DFT results

WIrRh2 (Amm2) | HISS | D(E) averaged from about 0.4 eV below to about 0.4 eV above EF 0.481 states/eV per atom
Sn₂Pt₂S₃Se₅ (P3m1), point defect Ga_Pt (next to 6 Se), substituted fraction x = 1/6 | mTASK | D(E) averaged from about 0.4 eV below to about 0.4 eV above EF 0.152 states/eV per atom
RhPO5 (C2/c), neutral Rh vacancy, 28-atom cell | r2SCAN+D3(BJ) | D(E) averaged from about 0.4 eV below to about 0.4 eV above EF 0.300 states/eV per atom | spin polarisation in the vicinity of the Fermi level -63.46 % | total spin magnetic moment of the cell 3 μB | maximum spin magnetic moment on a single atom 0.878 μB
D019 Ti3In (P63/mmc), Mo substituting for Ti, 1 in 18 | HISS | D(E) averaged from about 0.4 eV below to about 0.4 eV above EF 0.662 states/eV per atom
Nb₃Mo₃CoAl intermetallic (R3), point defect Nᵢ⁰, simulation box of 32 atoms | r2SCAN+rVV10 | D(E) averaged from about 0.4 eV below to about 0.4 eV above EF 0.782 states/eV per atom | spin polarisation in the vicinity of the Fermi level 3.95 % | total spin magnetic moment of the cell 7.741 μB | maximum spin magnetic moment on a single atom 1.696 μB
PdAl2 (Fm-3m), Mn substituting for Al, 1 in 32 | DFT-PBEsol (remark: doubtful) | D(E) averaged from about 0.4 eV below to about 0.4 eV above EF 0.377 states/eV per atom
MgIrO4 (Pnc2), S substituting for O (next to 2 Ir and 1 Mg), 1 in 16 | GAM | D(E) averaged from about 0.4 eV below to about 0.4 eV above EF 0.675 states/eV per atom
MoP2 (Cmc21), Cr substituting for Mo, 1 in 12 | hybrid DFT (HSE06) | D(E) averaged from about 0.4 eV below to about 0.4 eV above EF 0.121 states/eV per atom
CaAg₆Ga₄ intermetallic (P6̄m2), point defect Zn_Ga (10-fold site), 12.5% Zn doping | vdW-DF3-opt1 | D(E) averaged from about 0.4 eV below to about 0.4 eV above EF 0.361 states/eV per atom
HfNb₂N₃ (hafnium niobium nitride) (P6̄m2), point defect H_N (site 1 of 3), substituted fraction x = 1/24 | DFT (r2SCAN) | D(E) averaged from about 0.4 eV below to about 0.4 eV above EF 0.294 states/eV per atom
W₂ZrMoS₈ (tungsten zirconium molybdenum sulfide) (Pmm2) | r2SCAN+rVV10 | D(E) averaged from about 0.4 eV below to about 0.4 eV above EF 0.246 states/eV per atom
Zr3S3Se2Te (P3m1), P substituting for Se (site 2 of 2), 25% P | TM | D(E) averaged from about 0.4 eV below to about 0.4 eV above EF 0.236 states/eV per atom
Ta3V3Rh2 (R32), neutral Ta vacancy, 32-atom cell | hybrid DFT (HSE06) | D(E) averaged from about 0.4 eV below to about 0.4 eV above EF 0.592 states/eV per atom
LaRh₆Ge₃As (P6̄m2), point defect Ga_Ge, substituted fraction x = 1/9 | HSEsol | D(E) averaged from about 0.4 eV below to about 0.4 eV above EF 0.257 states/eV per atom
PtPdNi₆ intermetallic (P4/mmm), point defect In_Pd, substituted fraction x = 1/4 | optPBE-vdW | D(E) averaged from about 0.4 eV below to about 0.4 eV above EF 1.507 states/eV per atom | spin polarisation in the vicinity of the Fermi level -51.05 % | total spin magnetic moment of the cell 16.13 μB | maximum spin magnetic moment on a single atom 0.661 μB
antiperovskite La3InO (Pm-3m), Cd substituting for In, 1 in 8 | HISS | D(E) averaged from about 0.4 eV below to about 0.4 eV above EF 0.453 states/eV per atom